Task: estimate the r²SCAN result for an O atom (bonded to 2 In, 1 Ga and 1 Zn; 3.88 Å from the defect) at an O vacancy holding one H (charge +1; as H on metal; the missing O was bonded to 2 In and 1 Zn; nearest metals Zn at 1.9 Å, In at 2.1 Å, In at 2.3 Å, Ga at 3.2 Å and Ga at 3.3 Å) in amorphous phase of InGaZnO$_4$ (270 K/ps quench) (remark: not checked against measurements; a learned potential made the glass; without the cell's charged background, about 0.2 eV higher per unit of positive charge; with the core hole its sign may differ).
Answer: initial-state O 1s core-level binding energy shift relative to the O average in the defect-free film 0.27 eV and initial-state O 1s core-level shift (CLS) from the same atom's binding energy in the pristine structure 0.13 eV